Task: estimate the HSE result for a monoclinic Cr$_{2}$MnZnF$_{8}$(100) slab in C2/m (slab thickness = 10.2 Å) (remark: not the ground state).
Answer: largest local spin magnetic moment μ$_{spin}$ 4.408 μ_B

Task: estimate the r²SCAN result for the neutral Mg$_\text{Si}$ defect in tetragonal Mg$_{2}$Si in P4/nmm (24-atom simulation cell) (remark: doubtful).
Answer: mean density of states in a window of roughly ±0.4 eV centred on E$_{F}$ 0.296 states/eV per atom

Q: What does GGA-PBEsol give for the Sn$_\text{Ge}$ defect in trigonal CaPtGe in P31m (substituted fraction x = 1/9)?
A: The mean density of states in a window of roughly ±0.4 eV centred on E$_{F}$ is 0.448 states/eV per atom.

Q: What does GGA-PBEsol give for tetragonal Au$_{5}$Cu$_{3}$ in P4/mmm?
A: The frequency of the lowest Γ-point optical mode (negative values denote imaginary frequencies) is 37.66 cm^-1.

Q: What does SevenNet-0 (machine-learned potential) give for orthorhombic CoPTe in Pca2$_{1}$?
A: The frequency of the lowest Γ-point optical mode (negative values denote imaginary frequencies) is 84.53 cm^-1.

Task: estimate the DD-RSH-CAM result for the Cr$_\text{Nb}$ defect in rhombohedral LiNbO$_{3}$ in R3c (substituted fraction x = 1/8) (remark: doubtful).
Answer: computed max. energy gap near E$_{F}$ 3.569 eV
As measured, undoped LiNbO3 (R3c) has a band gap of 3.9 eV.

Q: What does HSE give for a (110)-oriented slab of Zr$_{2}$TiCu (t ≈ 11 Å, outermost Cu atoms replaced with Ag)?
A: The computed E$_{gap}$ is 0.0 eV.

Task: estimate the HSE result for a tetragonal Mg$_{4}$RhNi(100) slab in I422 (slab thickness = 12.4 Å).
Answer: WF 3.4 eV

Task: estimate the r²SCAN result for tetragonal YbRu$_{2}$Si$_{2}$ in I4/mmm (remark: doubtful).
Answer: a 4.163 angstrom and c lattice constant 9.539 angstrom

Task: estimate the HSE result for monoclinic Ru$_{6}$CuIr$_{2}$Co$_{6}$ in Cm (remark: not the ground state).
Answer: magnetic moment per atom 1.3 μ_B/atom

Q: What does GGA-PBEsol give for a trigonal La$_{3}$Pd$_{6}$Zn$_{2}$Al(10$\bar{1}$0) slab in P$\bar{3}$m1 (slab thickness = 14.7 Å)?
A: The WF is 4.0 eV.

Task: estimate the r²SCAN+D3(BJ)-ATM result for a sheet of Sn2GeS2Se4 in C2/m (2 layers).
Answer: IP 6.2 eV

Q: What does GGA-PBEsol give for the (100) surface of RhNiP in P4/nmm (5.2 Å film)?
A: The WF is 5.1 eV.

Task: estimate the GGA-PBEsol result for the neutral V$_\text{In}$ defect (site 4 of 4) in monoclinic In$_{4}$GaAs$_{3}$Sb$_{2}$ in Cm (30-atom simulation cell).
Answer: computed energy separation between the highest filled and lowest empty states 0.000 eV

Q: What does GGA-PBEsol give for an orthorhombic LiCaBi(010) slab in Pnma (slab thickness = 11.7 Å)?
A: The ⟨d$_{NN}$⟩ is 2.900 angstrom, the slab thickness between the outermost nuclei is 10.69 angstrom and the smallest interatomic separation is 2.746 angstrom.

Q: What does HSE give for LiMnF4 in P21/c?
A: The a is 5.444 angstrom, the length of lattice vector b is 4.658 angstrom, the c lattice constant is 5.743 angstrom, the theoretical density is 3.429 g cm⁻³, the ⟨d$_{NN}$⟩ is 1.871 angstrom and the lattice angle β of the conventional cell is 113.5 degrees.

Task: estimate the HSE result for Ga8P5Sb3 in R3.
Answer: computed max. energy gap near E$_{F}$ 0.244 eV and computed energy separation between the highest filled and lowest empty states 0.244 eV

Task: estimate the HSEsol result for the (010) surface of KRuPb2O6 in P21/c (9.4 Å film).
Answer: computed E$_{gap}$ 0.0 eV

Task: estimate the r²SCAN result for a monoclinic Pt$_{5}$PdCu$_{6}$(001) slab in P2/m (slab thickness = 13.0 Å).
Answer: surface energy γ 1.6 J/m^2

Q: What does PBEsol+DMFT give for a (001) film of Pt5Ni4 (about 8 Å thick ({210} on the underlying cubic axes), with Cu for the outermost Ni)?
A: The largest long-lived d-shell local moment in the paramagnetic state is 0.362 μ_B, the maximum short-time (τ = 0) d-shell moment is 1.043 μ_B and the quasiparticle mass renormalization is 1.328.

Task: estimate the r²SCAN result for rhenium at the tin position in Sn6SiO8 in F-43m, no. 216 (doped with 8.33% rhenium).
Answer: net spin magnetisation per cell 0.999 μ_B and largest local spin magnetic moment μ$_{spin}$ 0.927 μ_B

Q: What does PBEsol+DMFT give for tetragonal FePtPdNi$_{5}$ in P4/mmm?
A: The largest long-lived d-shell local moment in the paramagnetic state is 2.698 μ_B and the maximum short-time (τ = 0) d-shell moment is 2.881 μ_B.

Q: What does MACE-MPA-0 (machine-learned potential) give for Sc2MnNi3 in P63/mmc?
A: The elastic modulus C$_{44}$ is 42.80 GPa, the isotropic Poisson ratio (VRH) is 0.303, the speed of sound (longitudinal, polycrystalline) is 5.575 km s⁻¹, the speed of sound (shear waves, polycrystal) is 2.963 km s⁻¹ and the Debye temperature derived from elastic moduli is 407.4 K.

Q: What does HISS+SOC give for triclinic Te$_{2}$O$_{3}$F$_{2}$ in P$\bar{1}$?
A: The computed E$_{gap}$ is 5.4 eV.

Q: What does r²SCAN give for an orthorhombic Ag$_{5}$Se$_{2}$S(100) slab in Imm2 (slab thickness = 6.6 Å)?
A: The mean density of states in a window of roughly ±0.2 eV centred on E$_{F}$ is 0.373 states/eV per atom.

Task: estimate the HSE result for an orthorhombic InMnF$_{3}$(100) slab in Ama2 (slab thickness = 8.1 Å) (remark: not the ground state).
Answer: E$_{vac}$ − E$_{CBM}$ 2.4 eV

Task: estimate the MGGAC result for the neutral V$_\text{N}$ defect (site 4 of 8) in trigonal ScInAl$_{6}$N$_{8}$ in P3m1 (48-atom simulation cell) (remark: doubtful: the moment doesn't fit the electron count, so bands are partly filled on this k-mesh).
Answer: net spin magnetisation per cell 0.658 μ_B and largest local spin magnetic moment μ$_{spin}$ 0.042 μ_B

Q: What does r²SCAN give for a (11$\bar{2}$0)-oriented slab of HgGeS (approximately 9 Å thick)?
A: The IP is 5.0 eV.

Task: estimate the GGA-PBEsol result for a tetragonal CaMgSi$_{2}$P$_{4}$(100) slab in I$\bar{4}$ (slab thickness = 6.3 Å).
Answer: surface energy γ 0.9 J/m^2

Task: estimate the HSE result for the (11-20) surface of LaYBi2 in R-3m (4.5 Å film).
Answer: E$_{vac}$ − E$_{CBM}$ 3.2 eV

Q: What does HSE give for a trigonal Mg$_{6}$Pd$_{2}$Zn(11$\bar{2}$0) slab in P$\bar{3}$m1 (slab thickness = 9.2 Å)?
A: The WF is 3.9 eV.

Q: What does r²SCAN give for the Be$_\text{Al}$ defect (site 1 of 2) in D022 NbAl$_{3}$ (6.67% Be doping)?
A: The a is 3.805 angstrom, the c lattice constant is 8.580 angstrom, the average distance from the dopant site to its 12 nearest neighbors is 2.778 angstrom and the volumetric strain based on volume per atom is -1.467 %.